First-principles data

We ran r²SCAN on Cr3S4 (chromium sulfide) in I41/amd, #141 and found that its density is 3.78 g/cm³, its energy above competing phases is 21 meV/atom, its cohesive energy is 4.18 eV/atom and its states at Fermi level is 0.11 per eV per atom. As measured, Cr3S4 (C2/m) has a density of 4.16 g/cm³.
When Cu2CdGeSe2S2 in C2, #5 is calculated with HSE06, the theoretical band gap is 1.20 eV.
When intermetallic W3Co2Al in Fd-3m, #227 is calculated with r²SCAN, the volume is 13.6 Å³ per atom.
We ran r2SCAN+rVV10 on intermetallic Ni2Pd in P-3m1, #164 and found that its theoretical band gap is 0.00 eV.
When Fe2B3 in Cmcm is calculated with r²SCAN, the shear modulus is 127 GPa and the Young's modulus is 319 GPa.
We ran r²SCAN on ScHfGe2N5 in P-1, #2 and found that its formation energy is -0.99 eV per atom.
We ran r²SCAN on the (111) surface of YAlB4 in P4/mmm and found that its work function is 3.75 eV.
When AuRuF7 (gold ruthenium fluoride) in P21, #4 is calculated with r2SCAN+rVV10, the volume is 14.0 Å³ per atom.
When CaBi2SiO6 in P1, #1 is calculated with r²SCAN, the magnetic moment is 0.00 μB per atom.
We ran LDA on Co2Ga3 in I4/mmm (remark: the magnetic order is undecided) and found that its magnetic moment is 0.23 μB per atom.
We ran r²SCAN on DyZr3N2 (dysprosium zirconium nitride) in R-3m, #166 and found that its density is 7.56 g/cm³, its energy above competing phases is 123 meV/atom and its states at Fermi level is 0.81 per eV per atom.
When Hf2TaC2N in Immm is calculated with r²SCAN, the volume is 11.7 Å³ per atom.
We ran r²SCAN on LiMgCr6GaC3 in Ama2, #40 and found that its shear modulus is 77 GPa and its Young's modulus is 182 GPa.
We ran r²SCAN on CuIr2O5 (copper iridium oxide) in P2/m, #10 and found that its density is 10.09 g/cm³, its energy above competing phases is 54 meV/atom, its cohesive energy is 4.89 eV/atom and its states at Fermi level is 0.46 per eV per atom.
When intermetallic HfCuAg2 in P4, #75 is calculated with r²SCAN, the largest atomic moment is 0.14 μB, the magnetisation is 0.01 T, the size of the spin polarisation at Fermi level is 1 % and the lead of parallel spins over the best other order is 15 meV per magnetic atom.
When the (301) surface of MnFe2B (manganese iron boride) in Pnma, #62 is calculated with PBEsol, the work function is 4.54 eV.